Simulation summary

With DFT (r2SCAN), we obtain for monoclinic TiAs$_2$O$_7$ in P2$_1$/c, #14 a net magnetic moment μ of 0.00 μB/atom.
Calculations on orthorhombic Cd$_3$Hg$_2$Se$_3$S$_2$ in C222, #21 with a fit to the RPA's screening (on r2SCAN's bands) yield an inverse range of the dielectric screening of 1.17 Å⁻¹.
With HSE06+D3, we obtain for orthorhombic BiMg$_2$KTe in Pnma, #62 a theoretical minimum direct band gap of 1.50 eV and a theoretical density of 4.49 g/cm3.
With hybrid DFT (HSE06), we obtain for orthorhombic MgBaSe$_2$ in Pnma, #62 a theoretical minimum direct band gap of 2.93 eV and a theoretical band-gap energy (incl. SOC) of 2.86 eV.